First-principles data

formula & system & method & remark & initial-state Zn 1s binding energy relative to the average for zinc in the defect-free film [eV] & initial-state ΔBE(Zn 1s) vs. the same atom without the defect [eV] \\
\hline
amorphous InGaZnO4 (a-InGaZnO4) & Zn atom (bonded to 4 O; to 5 O without the defect; 2.50 Å from the defect) at an O vacancy holding one H (charge -1; as H on metal; the missing O was bonded to 2 Ga and 1 Zn; nearest metals Ga at 1.9 Å, Zn at 2.5 Å, Ga at 2.9 Å, Ga at 3.1 Å and In at 3.6 Å) & DFT-r2SCAN & not checked against measurements; a learned potential made the glass; metals trap two of the electrons, and in HSE06 such forms are almost never as stable as charge +1; includes a lasting rearrangement of the glass; without the cell's charged background, about 0.2 eV higher per unit of positive charge; with the core hole its sign may differ & -0.04 & 0.00 \\